Calculated properties

[DFT (PBEsol)] tetragonal BaHgAsF(100) slab (space group No. 129), 6.7 Å thin film: IP = 3.53 eV
[DFT (PBEsol)] CaOBr (space group C2/m), sheet, 1 layer: IP = 7.39 eV
[DFT (PBEsol)] monoclinic AgMnBr3(110) slab (space group No. 12), 11.5 Å thin film: IP = 6.10 eV
[DFT (r2SCAN)] SrSiAs2, (110) film, about 10 Å thick (on the ordered crystal's own axes), with Bi for the outermost As: IP = 4.53 eV